formula & system & functional & remark & work function [eV] \\
\hline
HfSnSSe3 & sheet & r²SCAN & - & 6.14 \\
HfVSe$_{2}$Te$_{2}$ & two-dimensional crystal & GGA-PBEsol & doubtful & 4.82 \\
WS2 & sheet, -1% biaxial strain in its plane & PBEsol+SOC & - & 5.63 \\
hafnium zirconium tin telluride HfZrSn$_{2}$Te$_{8}$ & two-dimensional crystal, under an in-plane biaxial strain of +0.75% & GGA-PBEsol & - & 5.05 \\
tungsten rhenium sulfide WReS$_{4}$ & two-dimensional crystal & GGA-PBE & - & 4.31 \\
tantalum selenide TaSe$_{2}$ & two-dimensional crystal, ε$_{yy}$ = +2%, other strain components zero, y in-plane and ⊥ shortest lattice vector & GGA-PBEsol & - & 5.47 \\
Fe$_{2}$SSe & two-dimensional crystal & GGA-PBEsol & doubtful: the k-mesh, or the interpolation on it, may be too coarse & 4.50 \\
Hf3TiTe8 & sheet & r²SCAN+SOC & - & 4.79 \\
TiSeTe & sheet & DFT-LDA & doubtful & 5.21 \\
Nb$_{2}$CO$_{2}$ & two-dimensional crystal, under an in-plane biaxial strain of -1% & GGA-PBEsol & - & 5.79 \\
TaNbS$_{2}$Se$_{2}$ & two-dimensional crystal & WC & - & 5.00 \\
HfSnSe$_{2}$S$_{2}$ & two-dimensional crystal, uniaxially strained in-plane by -0.8%, normal to a shortest lattice vector & TPSS & doubtful & 6.09 \\